r²SCAN predicts that Ti2Ga3 (P4/m) has a room-temperature resistivity of 27 micro-ohm cm.
PBEsol predicts that cubic Laves phase LaRh2 has a room-temperature resistivity of 27 micro-ohm cm.
PBEsol predicts that ScNiGa5 (P4/mmm) has a room-temperature resistivity of 14 micro-ohm cm.
r²SCAN predicts that Mg2Rh4TlPb (P4/mmm) has a room-temperature resistivity of 5 micro-ohm cm.